r2SCAN on r2SCAN+rVV10 geometries run on O-precovered Ru(0001) (0.25 ML, hcp sites, 2×2), surface Ru atom (bonded to O and 9 Ru, and to N of the adsorbate; 1.1 Å below the adsorbate-free surface's top heavy atom; one of 2 alike) beside the adsorbed product of the step N2H4 → NHNH2* + H* (N2H4 dissociates at a bond to H), coverage 0.99 × 10¹⁴ cm⁻² (remark: the product may have lower forms) finished: ground-state Bader charge of Ru = 0.38 e, atoms-in-molecules (AIM) charge on Ru with the core vacancy present and its charge counted = 0.06 e